First-principles data

[r2SCAN on HSE06 geometries] o-hafnium dioxide in Pca2₁, No. 29, F-for-O substitution, charge 0, spin 1/2, on the O site with 3 Hf at a mean 2.10 Å, about C1 symmetry, nucleus: O with 4 Hf at 2.12 to 2.21 Å, 2.14 Å from the atom with the most spin (remark: this charge is never the stable one; the electron may be partly the host's own): ¹⁷O CQ = 0.81 MHz, spin-up minus spin-down electron count in the atom's Voronoi cell = 0.092 electrons
[hybrid DFT (HSE06)] monoclinic InGaZnO₄ (indium gallium zinc oxide) in P2/m, No. 10, gallium–oxygen divacancy (V_Ga–V_O), Ga and Zn ordered in rows, charge 0, spin 1/2, on the O site with 2 Ga and 2 Zn at a mean 1.99 Å, about C1 symmetry, nucleus: O with 2 Ga at 1.88 to 2.17 Å and 2 Zn at 1.99 to 2.00 Å, 2.55 Å from the atom with the most spin (remark: the sign means little, as η is near 1): ¹⁷O CQ = -2.75 MHz, EFG asymmetry (Vxx − Vyy)/Vzz = 1